{"formula": "AuGa5Te8", "sg": "C2, #5", "case": "Te-site Sb (site 2 of 4), substitution level 1/16", "xc": "r2SCAN+SOC", "remark": "doubtful: it includes the strain energy of another functional's geometry", "ΔE_sub [eV]": 0.96}
{"formula": "stannite-type CdCu2SiTe4", "case": "Cd-site Sc, substitution level 1/4", "xc": "DFT (PBEsol)", "remark": "doubtful", "ΔE_sub [eV]": -0.68}